Simulation summary

We ran DFT (r2SCAN) on the nitrogen–scandium complex (N_{O}–Sc_{Hf}) in HfZrO4 (hafnium zirconate) (Pc) (polar orthorhombic phase, Hf and Zr in alternate (001) planes, charge 0, on the O site with 2 Hf at 2.04 to 2.13 Å and 1 Zr at 2.17 Å, atom: Sc with 6 O at 2.02 to 2.26 Å and 1 N at 2.21 Å, part of the defect) and found that its Sc Bader charge q (ground state) is 2.06 e. When one Sc atom on free-standing monolayer InSe with one Se vacancy in the upper face (where it lands from below) is calculated with r2SCAN+rVV10, the net Bader charge of Sc is 1.48 e, the Hirshfeld spin population of Sc, N↑ − N↓ is 0.57 Bohr magnetons, the net spin magnetization is 1 Bohr magnetons, the shortest Sc-Se distance is 2.51 Å and the shortest Sc-In distance is 2.99 Å. We ran DFT (r2SCAN) on scandium diffusion by exchange with a vacancy in orthorhombic TiSi2 (titanium disilicide) (Cmcm) (on the Ti site, paired with a V_Ti, axes a < c < b) and found that its net atomic charge of Sc from Bader analysis, lowest-energy state is 1.37 e, its magnetic moment of the scandium atom in the minimum-energy configuration is 0 Bohr magnetons, its ΔV_rel (ground state) is 1.1 Å^3, its shortest Sc-Si distance in the lowest-energy state is 2.62 Å and its shortest Sc-Ti distance in the lowest-energy state is 3.30 Å. We ran DFT (r2SCAN) on scandium substituting for silicon (Sc_{Si}) in cubic Ni3Si (trinickel silicide) (Pm-3m) and found that its Sc Bader charge is 1.47 e, its Sc site moment, m(Sc) is 0.03 Bohr magnetons, its Ω_rel is 7.4 Å^3 and its minimum Sc-Ni distance is 2.53 Å. When Al on Sc's site next to Zr on Sc's site in cubic Sc2O3 (Ia-3) (charge +1, on the Sc site with 6 O at 2.12 Å and the Sc site with 6 O at 2.08 to 2.16 Å) is calculated with DFT (r2SCAN), the Sc Bader charge (one atom, 4.3 Å from the defect center) is 2.07 e, the Sc Bader charge (one atom, 4.5 Å from the defect center) is 2.07 e and the Sc Bader charge (one atom, 5.2 Å from the defect center) is 2.08 e. When Sc on Co's site in CoSi2 (Fm-3m) is calculated with DFT (r2SCAN), the Sc Bader charge is 1.34 e, the Sc site moment, m(Sc) is 0 Bohr magnetons, the Ω_rel is 16.6 Å^3, the minimum Sc-Si distance is 2.50 Å and the minimum Sc-Co distance is 3.15 Å.